r²SCAN+rVV10 run on monoclinic TcO₃Cl (P2₁/c, monoclinic) finished: cell volume per atom = 17.9 Å³/atom